Computed values

HSE06//r²SCAN+rVV10 run on rearranged F-containing amorphous HfO2 after replacement of 2.5 O/nm² with 2 F each, removal of one surface atom as HfF4(g), A = 1.20 nm² per surface cell (remark: not checked against measurements; a rebuilt layer, which a real surface needn't reach; an upper bound; one patch of a glass that a learned potential made; the slab may be too thin) finished: minimum removal energy over the sites sampled, any ligands coming from the surface = 2.75 eV
rev-vdW-DF2 run on α-quartz SiO2(0001) with 9.7 geminal silanols per nm², band of the Si-O stretch of OH bonded to Si (mixed with the motion of the slab's own bonds; the lower in wavenumber of 2 such; one mode per cell), A_cell = 1.4 nm² (remark: such values missed their lab check in r2SCAN+rVV10; less sure, as it couples to atoms that were held) finished: harmonic frequency = 873 cm^-1
ωB97M-V//ωB97X-D3(BJ) run on gaseous Mo(SiH3)(OH)Cl3 finished: lowest-energy spin multiplicity = 2
ωB97M-V//r²SCAN+rVV10 run on hydroxylated α-Al2O3(0001), with 15.3 bridging OH per nm², reaction O-H* + (O)2AlMe* → (O)3Al* + CH4 (later ligand exchange; following O-H* + AlMe3 → O-AlMe2* + CH4 and then O-H* + O-AlMe2* → (O)2AlMe* + CH4; the grafted Al is bonded to one Al, two O and one OH of the surface), 1.37 nm² cell (remark: not checked against measurements) finished: reaction energy ΔEr to the isolated products = 1.86 eV, reaction energy to the separated products at the best site found = 1.43 eV
DFT (PBEsol) run on rock-salt-structured MgO with Mg-site Be substitution (1 in 16 f.u.), (001) film clamped to the lattice of TiN, space group Cm, pseudocubic axes a ≤ b (remark: not checked against measurements) finished: lattice constant a = 4.204 Å, unit cell parameter b = 4.204 Å, cell length c = 4.192 Å, cell volume divided by the number of formula units = 18.52 Å3, maximum deviation of the cell angles from 90° = 0.2 deg
RPBE on rescaled r²SCAN geometries run on orthorhombic titanium monosilicide (Pnma, No. 62), freestanding 0.73-nm-thick (010)-oriented thin film, 4-atomic-layer film with current flowing along [100] at 300 K (remark: not checked against measurements; very sensitive to the Fermi level) finished: G_ball/W = 2.24 G₀/nm, ballistic conductance per unit cross-sectional area = 0.237 ×10¹⁵ S/m², ballistic conductance per unit area relative to bulk = 0.974, σ/σ_bulk (same constant τ) = 0.572
HSE06 on r²SCAN+rVV10 geometries run on a free-standing (101) film of 8 cation layers cut from polar orthorhombic (Pca21) Hf0.5Zr0.5O2, polar axis c, Hf and Zr in alternate planes, at -3% biaxial strain, bare, faces named by its polarization as cut (remark: not checked against measurements) finished: ΔE_bulk of the parent crystal at the same strain vs. the strain-free m-phase (P21/c) = 144.8 meV per cation
HSE06 on r²SCAN+rVV10 geometries run on α-PbO2-type TiO2 supercell of 8 formula units with 2 Ti replaced by Sc and another 1 by W, relaxed to zero stress, lowest-energy configuration sampled (remark: the same calculation in r2SCAN+rVV10 missed its lab check; these methods wrongly put other TiO2 phases below rutile; the α-PbO2-type cell's phonons weren't tested) finished: total energy referenced to the rutile polymorph = -51.5 meV per formula unit
HSE06 on r²SCAN geometries run on amorphous InGaZnO4 (cooled at 270 K/ps), O atom (bonded to 1 In, 1 Ga and 1 Zn; 2.85 Å from the defect) at interstitial H (charge -1; as H on metal; nearest metals Zn at 1.6 Å, Zn at 2.0 Å, In at 2.7 Å, Ga at 2.8 Å and Zn at 3.1 Å) (remark: such values missed their lab check; a learned potential made the glass; usually not the lowest form at this charge; includes a lasting rearrangement of the glass; the sign means little, as η is near 1) finished: ¹⁷O quadrupole coupling C_Q (eQV_zz/h) = 4.61 MHz
harmonic transition-state theory on r²SCAN+rVV10//rev-vdW-DF2 run on decomposition of surface-bound NH2NH to surface-bound NH2N and hydrogen adatom on Mo(110) (remark: the same calculation in rev-vdW-DF2 missed its lab check on barriers) finished: log10 of the forward rate constant in s⁻¹ at 200 °C = 3.9, log10 of the forward rate constant in s⁻¹ at 300 °C = 5.6, log10 of the forward rate constant in s⁻¹ at 400 °C = 6.8, log10 kb (s⁻¹ per site, unit coverages) at 300 °C = -2.2
HISS run on interfacial Ge dangling bond (Si₂Ge back-bonds) at SiO2 on unstrained Si0.25Ge0.75(001), 1.4 Å into the Si0.25Ge0.75 from interface 1, total charge 0, reaction: Ge• + HF → Ge-F + H (remark: one path at one site in one model; the released atom ends up bonded, not free; not checked against measurements) finished: Ea (forward) = 1.91 eV, reverse activation energy = 1.48 eV, EFS − EIS = 0.43 eV
DFT (r2SCAN) run on β-silicon nitride, C interstitial defect, spin magnetic moments of 1 and 2 μB in charge states +1 and 0, respectively, metastable in charge state +1 (remark: a lower electronic state was found; from an extrapolated curve; such values missed their lab check) finished: Franck–Condon relaxation energy in charge state +1 after a vertical transition from charge state 0 = 1.62 eV
ωB97M-V/SMD//B3LYP-D4 with 12 explicit outer waters run on [Ta(C5HF6O2)(OH)4]⁰(aq), octahedral, singlet, ligand bound by 2 carbonyl O; ligand, in any protonation state: hexafluoroacetylacetonate finished: total intrinsic atomic orbital (IAO) charge on the outer waters = 0.17 e
r²SCAN+rVV10 run on otherwise H-covered 3C-SiC(001)-2×1, band of the C-C stretch of CH bonded to C and Si (one mode per cell) at the reacting site after the step C2H2(g) → C2H2* (at the two atoms of one dimer (bare Si and bare Si)), A_cell = 1.5 nm² (remark: the product may have lower forms) finished: mean bond length ⟨r⟩ of the stretching bonds = 1.360 Å, Cartesian IFC between the bonded atoms in the bond direction = 44.8 eV/Å²
r²SCAN+rVV10 run on Si (001) (2×1 phase, H-capped elsewhere), gain peak (mostly the scissor of BH2 bonded to Ge and Si) in the infrared difference spectrum (after less before, reacting groups only, field normal to the surface, 20 cm-1 line width) of the step BH3(g) → BH2* + H* (at the two atoms of one dimer (bare Si and bare Ge)), A_cell = 2.4 nm² (remark: the product may have lower forms) finished: harmonic frequency = 1076 cm^-1
r²SCAN+rVV10 on rescaled r²SCAN geometries run on cubic AlIr (Pm-3m, No. 221), P bound to the Al vacancy, 8 Ir and 6 Al around the P atom, energy to form the vacancy counted, P2 gas as the P source, removed Al placed in a pure Al reservoir (remark: not checked against measurements; the real crystal is probably full of vacancies, unlike this ideal one) finished: E_sol (no ZPE) = 2.80 eV, ZPE-corrected solution energy (ZPE from r2SCAN) = 2.80 eV
r²SCAN + T-matrix and Boltzmann transport run on cubic carbon (Fd-3m, No. 227), substitutional O, neutral charge state, spin moment 2 μB, defect density 1×10²⁰ cm⁻³ (remark: this method missed its lab check; leaves out scattering by the defect's spin or reorientation) finished: average phonon-defect relaxation rate 1/τ at 4 THz, mass mismatch only = 0.0048 ns⁻¹, average phonon-defect relaxation rate 1/τ at 6 THz, mass mismatch only = 0.026 ns⁻¹, average phonon-defect relaxation rate 1/τ at 8 THz, mass mismatch only = 0.091 ns⁻¹, average phonon-defect relaxation rate 1/τ at 12 THz, mass mismatch only = 0.64 ns⁻¹, average phonon-defect relaxation rate 1/τ at 16 THz, mass mismatch only = 4.0 ns⁻¹, average phonon-defect relaxation rate 1/τ at 24 THz, mass mismatch only = 10 ns⁻¹
RPBE on rescaled r²SCAN geometries run on cubic tantalum carbide (Fm-3m, No. 225), B bound to the Ta vacancy, B neighboring 3 C, incl. Ta vacancy formation, μ_B from B2H6 with H2 as product, μ_Ta from pure Ta (remark: not checked against measurements) finished: E_sol (no ZPE) = 4.13 eV, ZPE-corrected solution energy (ZPE from r2SCAN) = 3.82 eV
harmonic transition-state theory on r²SCAN+rVV10//rev-vdW-DF2 run on reaction CH3CNC* → CH3C* + CN* on Ni-terminated δ-Ni2Si(100) (axes b < a < c) (remark: the same calculation in rev-vdW-DF2 missed its lab check on barriers) finished: log10 of the forward rate constant in s⁻¹ at 200 °C = 5.8, log10 of the forward rate constant in s⁻¹ at 300 °C = 7.1, log10 of the forward rate constant in s⁻¹ at 400 °C = 8.1, log10 kb (s⁻¹ per site, unit coverages) at 300 °C = 1.6
HSE06 on r²SCAN geometries run on a-InGaZnO (In:Ga:Zn = 2:1:2), In atom (bonded to 5 O; 3.82 Å from the defect) (the lower in coupling of 2 such) at interstitial H (charge -1; as H on metal; nearest metals Zn at 1.7 Å, Zn at 1.7 Å, In at 2.7 Å, In at 3.2 Å and Zn at 3.4 Å) (remark: such values missed their lab check, which had only other elements; a learned potential made the glass; usually not the lowest form at this charge) finished: ¹¹⁵In NMR quadrupolar coupling parameter C_Q = -249 MHz
HISS run on Ga vacancy near the interface of Al2O3 on GaN(0001), 4.2-Å depth in GaN relative to interface 2, (000-1) (N-polar) GaN face adjoining Al2O3, bonded to 4 N atoms (remark: one site in one model; a metastable level in HSE06; the defect moves or rebonds away from this site; includes a wider rearrangement of the stack; not converged with the cell's size; a broken-symmetry spin state; the same calculation in HSE06 missed its lab check) finished: thermodynamic charge transition level ε(+2/+1) referenced to the GaN valence band maximum = 1.03 eV
RPBE run on Ir (Fm-3m), jump of one solute Sn atom into a neighboring Ir vacancy, 2.72 Å jump with fractional vector 0, 0.5, 0.5 (remark: not checked against measurements) finished: energy barrier Eb = 0.66 eV
LAK on r²SCAN geometries run on In2O3 (Ia-3) with Sb on 3.12% of the In sites (9.5×10²⁰ cm⁻³), periodic array of neutral dopants, site beside 6 O, at the undoped r2SCAN lattice, site symmetry -3, no spin-orbit coupling (remark: not checked against measurements; another form is close in energy, and other methods may prefer it) finished: height of the Fermi level above the conduction band bottom in the undoped crystal with the same free-electron density and a uniform neutralising background = 1.660 eV
DFT (r2SCAN) run on wurtzite AlN (P63mc), Fe on Al's site finished: Bader charge on Fe for defect charge state q = +2 = 1.57 e, Bader charge on Fe for defect charge state q = +1 = 1.55 e, Bader charge on Fe for defect charge state q = 0 = 1.53 e, Bader charge on Fe for defect charge state q = -1 = 1.17 e